clean TiN(100) surface, reaction [C4H9S]* + NiCp2 → C5H5* + [C4H9S]Ni(C5H5) (NiCp2 = bis(cyclopentadienyl)nickel) at a full inhibitor layer of butanethiol (bound by BuSH → C4H9S* + ½ H2; 5.6 per nm²), 1.78 nm² periodic slab, gas held at 10 Pa / transition-state theory on rev-vdW-DF2//r2SCAN+rVV10 (remark: not checked against measurements; from a constrained structure, not a true saddle; the reference layer relaxed to a lower form; with estimated vibrations) / Arrhenius activation energy of the reaction from the adsorbed state (250 °C): 5.53 eV / log10 of the rate constant of the reaction from the adsorbed state in s⁻¹ (250 °C): -40.3 / log10 of the reaction probability per collision (250 °C): -54.7
pristine Cu(111), reaction HfCp2Me2 → HfC11H13* + CH3* (HfCp2Me2 = bis(cyclopentadienyl)dimethylhafnium) at a full inhibitor layer of pyridine (bound by pyridine → C5H4N* + ½ H2; 4.7 per nm²), less one molecule per cell,, 1.48 nm² periodic slab, gas held at 10 Pa / transition-state theory on optB88-vdW//r2SCAN+rVV10 (remark: not checked against measurements; a surface atom is drawn up, over an unknown barrier; from a constrained structure, not a true saddle; the final products' energy is unknown; with estimated vibrations) / log10 of the net rate per site in s⁻¹, ignoring competing reactions (150 °C): -37.4 / log10 of the net rate per site in s⁻¹, ignoring competing reactions (250 °C): -30.6 / log10 of the net rate per site in s⁻¹, ignoring competing reactions (350 °C): -26.0
pristine Pt(111), tetrakis(dimethylamido)hafnium adsorbed on a full inhibitor layer of butanal (bound by butanal → C4H7O* + ½ H2; 5.4 per nm²), less one molecule per cell,, lateral cell area: 1.67 nm² / optB88-vdW//r2SCAN+rVV10 (remark: not checked against measurements; the reference layer relaxed to a lower form) / molecular adsorption energy (negative if bound): -0.93 eV
pristine W(110), reaction Mo(NtBu)2(NMe2)2 → Mo(NtBu)(NMe2)2* + NtBu* (Mo(NtBu)2(NMe2)2 = bis(tert-butylimido)bis(dimethylamido)molybdenum) at a full inhibitor layer of aniline (bound by aniline → C6H6N* + ½ H2; 2.7 per nm²), 1.48 nm² periodic slab, gas held at 10 Pa / transition-state theory on optB88-vdW//r2SCAN+rVV10 (remark: not checked against measurements; from a constrained structure, not a true saddle; the final products' energy is unknown; with estimated vibrations) / log10 of the net rate per site in s⁻¹, ignoring competing reactions (150 °C): -51.4 / log10 of the net rate per site in s⁻¹, ignoring competing reactions (250 °C): -42.8 / log10 of the net rate per site in s⁻¹, ignoring competing reactions (350 °C): -37.0